First-principles data

A neutral Au-on-Na antisite in NaAu2 (I41/amd) (under -0.5% of biaxial strain in the (001) plane, 24-atom cell, Na-rich) was studied in DFT-PBE, where its formation enthalpy equals 1.8 eV.

Within DFT-r2SCAN, a neutral Si interstitial in Ti2CoNiSi8 (Cmmm) (24-atom cell, from the pure elements) is found to have a formation enthalpy of 0.4 eV.

Within LAK, a neutral N vacancy (site 1 of 4) in Hf2TiN3 (P-3m1) (48-atom cell, from the pure elements) (remark: doubtful: it includes the strain energy of another functional's geometry) is found to have a formation enthalpy of 3.1 eV.

A neutral Ga vacancy in chalcopyrite AgGaS2 (I-42d) (32-atom cell, from the pure elements) was studied in MACE-MPA-0 (machine-learned potential), where its formation enthalpy equals 4.2 eV.

A neutral Si monovacancy (site 3 of 7) in Ta2W2GeSi7 (Imm2) (24-atom host supercell, chemical potentials taken from the elemental phases) was studied in PET-OMat-S (machine-learned potential), where its formation enthalpy equals 2.2 eV.

Within DFT-PBEsol, a neutral O vacancy (site 2 of 4) in GeSi3O8 (Pmmm) (36-atom cell, from the pure elements) is found to have a formation enthalpy of 6.6 eV.

Within DFT-PBEsol, a neutral Sn-on-Ge antisite defect (next to 2 Ge and 2 Sn) in ordered Sn0.25Ge0.75 (Fmm2) (in the tin-rich limit, using a cell of 32 atoms) is found to have a formation enthalpy of 0.4 eV.

Within PET-OMAD-S (machine-learned potential), a neutral Al-on-Ru antisite defect in CsCl-type ruthenium aluminide (in the aluminum-rich limit, using a cell of 32 atoms) is found to have a formation enthalpy of -1.2 eV.

Within DFT-PBEsol, a neutral native Te interstitial in ordered CdSe0.5Te0.5 (P-4m2) (32-atom host supercell, chemical potentials taken from the elemental phases) is found to have a formation enthalpy of 1.5 eV.

A neutral Ga-on-In antisite defect (next to 4 Sb) in In3Ga2P3Sb2 (Cm) (30-atom host supercell, chemical potentials taken from the elemental phases) was studied in PET-OMat-S (machine-learned potential), where its formation enthalpy equals -0.4 eV.

Within DFT-r2SCAN, a neutral Co monovacancy in CoCuSn2 (P-3m1) (36-atom host supercell, chemical potentials taken from the elemental phases) is found to have a formation enthalpy of 0.1 eV.

A neutral Se-on-Te antisite in PtSeTe (P3m1) (27-atom cell, from the pure elements) was studied in DFT-PBEsol, where its formation enthalpy equals 0.1 eV.

A neutral O monovacancy in rosiaite-type strontium metaantimonate (27-atom host supercell, chemical potentials taken from the elemental phases) was studied in DFT-PBEsol (remark: doubtful: it includes the strain energy of another functional's geometry), where its formation enthalpy equals 3.8 eV.

A neutral native Pt interstitial in Pt2Si3 (P6_3/mmc) (in the platinum-rich limit, using a cell of 30 atoms) was studied in DFT-PBEsol, where its formation enthalpy equals 0.9 eV.

Within DFT-PBEsol, a neutral Zr monovacancy (next to 1 C and 5 N) in Zr3CN2 (I4/mmm) (30-atom host supercell, chemical potentials taken from the elemental phases) is found to have a formation enthalpy of 4.5 eV.

A neutral O monovacancy (next to 3 Ga and 1 Zn) in Zn2Ga3AlO8 (R-3m) (28-atom host supercell, chemical potentials taken from the elemental phases) was studied in MACE-MPA-0 (machine-learned potential), where its formation enthalpy equals 5.3 eV.

A neutral Se interstitial in Sb4SSeTe4 (P1) (30-atom cell, from the pure elements) was studied in PET-OMAD-S+D3(BJ) (machine-learned potential), where its formation enthalpy equals 1.3 eV.

Within DFT-r2SCAN, a neutral As-on-P antisite defect (site 2 of 3) in Ta2Nb2AsP3 (Cm) (24-atom host supercell, chemical potentials taken from the elemental phases) is found to have a formation enthalpy of 0.8 eV.

A neutral Al vacancy in Al4As3P (P-43m) (32-atom cell, from the pure elements) was studied in DFT-PBEsol (remark: doubtful), where its formation enthalpy equals 4.4 eV.

A neutral Cd-on-Te antisite defect (site 3 of 3) in ordered CdSe0.4Te0.6 (Cm) (30-atom host supercell, chemical potentials taken from the elemental phases) was studied in DFT-PBEsol, where its formation enthalpy equals 2.8 eV.

A neutral Zn monovacancy (site 1 of 2) in ordered Mg0.2Zn0.8O (R-3m) (40-atom host supercell, chemical potentials taken from the elemental phases) was studied in AM05 (remark: doubtful: it includes the strain energy of another functional's geometry), where its formation enthalpy equals 5.2 eV.

A neutral W monovacancy (next to 6 Si, 4 Ti and 2 W) in TiW2NbSi4 (Pmm2) (32-atom host supercell, chemical potentials taken from the elemental phases) was studied in DFT-r2SCAN, where its formation enthalpy equals 1.5 eV.

Within DFT (LDA), a neutral N monovacancy in TaNbN (P3m1) (27-atom host supercell, chemical potentials taken from the elemental phases) (remark: doubtful: it includes the strain energy of another functional's geometry) is found to have a formation enthalpy of 3.6 eV.

Within DFT-PBE, a neutral Si monovacancy (next to 5 Ge and 5 W) in W2MoGe2Si4 (Cm) (27-atom host supercell, chemical potentials taken from the elemental phases) is found to have a formation enthalpy of 1.9 eV.